According to AM05, BaAgAl2 [C2/m, #12] has a calculated bandgap energy of 0.00 eV.
According to r2SCAN+SOC, S substituting for Br (site 1 of 2) in Sc4BBr3Cl2 [P-1] (1 in 9) (remark: doubtful: it includes the strain energy of another functional's geometry) has a substitutional energy of -0.14 eV.